First-principles data

Crystal; Symmetry; Method; Valence band complexity factor N_v*K* from HSE06; Smallest eigenvalue of the HSE06 hole effective mass tensor [m₀]; HSE06 hole effective mass along the heaviest direction [m₀]; Smallest HSE06-calculated vertical energy distance from the hole band to the next band near the VB edge [eV]; Assured p-type complexity factor at the HSE06 level; Assured hole density-of-states effective mass (HSE06) [m₀]
GaSiTe; R-3m; HSE06 hybrid DFT; 1.4; 0.13; 0.66; 0.52; 1.4; 0.35
cubic boron arsenide; No. 216; HSE06 hybrid DFT; 2.1; 0.33; 0.33; 0.00; 2.1; 0.55
AgAsO3; R-3; HSE06 hybrid DFT; 9.8; 1.03; 2.45; 0.00; 5.8; 5.32
PbFCl-type zirconium oxysulfide; -; HSE06 hybrid DFT; 1.0; 0.48; 1.17; 0.11; 1.0; 0.61